Calculated properties

compound, space group, system, method, result
TaNbN2, Pmm2, -, LDA, density of states within about 0.4 eV of the Fermi level 0.097 states/eV per atom
AlGaP2, #115, 2/2 superlattice, PBE+D3, volume 20.8 Å³/atom